Computed values

| crystal | space group | functional | remark | bulk over shear modulus | longitudinal sound speed [km/s] | transverse sound speed [km/s] | mean sound speed [km/s] | Debye temperature [K] | minimum lattice thermal conductivity [W/(m K)] |
|---|---|---|---|---|---|---|---|---|---|
| GaLa3OS5 | Pnma | r2SCAN meta-GGA | - | 1.82 | 5.11 | 2.88 | 3.20 | 340 | 0.77 |
| La6PtZn5 | Cmmm | r2SCAN meta-GGA | metallic, and in good metals electrons carry most of the heat | 2.34 | 3.49 | 1.82 | 2.04 | 205 | 0.45 |
| SrPd2Ga3 | Cmcm | r2SCAN meta-GGA | metallic, and in good metals electrons carry most of the heat | 3.40 | 4.02 | 1.85 | 2.08 | 231 | 0.60 |
| Mo-Cr compound Mo8Cr | I4/mmm | r2SCAN meta-GGA | metallic, and in good metals electrons carry most of the heat | 1.98 | 6.44 | 3.53 | 3.94 | 473 | 1.2 |
| ordered MnSb0.25As0.75 | P-6m2 | r2SCAN meta-GGA | metallic, and in good metals electrons carry most of the heat | 1.65 | 4.22 | 2.45 | 2.71 | 306 | 0.73 |
| C8H14CuN4O6 | P2_1 | r²SCAN+rVV10 | - | 2.63 | 4.15 | 2.08 | 2.34 | 343 | 1.1 |
| Ca-Zn-Al compound CaZn3Al | I4mm | r2SCAN meta-GGA | metallic, and in good metals electrons carry most of the heat | 2.34 | 4.60 | 2.40 | 2.69 | 300 | 0.73 |
| La-Cu-Zn compound La3Cu4Zn7 | C2/m | r2SCAN meta-GGA | metallic, and in good metals electrons carry most of the heat | 2.75 | 3.99 | 1.98 | 2.22 | 251 | 0.64 |
| CoCuS4Si | Imma | r2SCAN meta-GGA | - | 1.65 | 7.03 | 4.07 | 4.52 | 539 | 1.4 |
| Sr2ZrRuO6 (strontium zirconium ruthenium oxide) | Fm-3m | r2SCAN meta-GGA | - | 2.08 | 7.09 | 3.84 | 4.28 | 541 | 1.5 |
| MgMo2O10P2 | P1 | r²SCAN+U | - | 1.92 | 6.28 | 3.48 | 3.88 | 498 | 1.4 |
| ZnGaAlTe4 | I-4 | r²SCAN+rVV10 | - | 1.63 | 3.59 | 2.09 | 2.32 | 221 | 0.45 |
| Mg4Sc3S8 | C2/m | r2SCAN meta-GGA | metallic, and in good metals electrons carry most of the heat | 1.48 | 7.33 | 4.37 | 4.84 | 542 | 1.3 |
| O7Si2SnZr | C2 | r2SCAN meta-GGA | - | 2.05 | 6.71 | 3.65 | 4.07 | 519 | 1.4 |
| U3F12·H2O | Cm | r²SCAN+U | - | 2.04 | 4.51 | 2.46 | 2.74 | 344 | 0.93 |
| Sr2GaSi (strontium gallium silicide) | Amm2 | r2SCAN meta-GGA | metallic, and in good metals electrons carry most of the heat | 1.30 | 4.56 | 2.81 | 3.10 | 299 | 0.59 |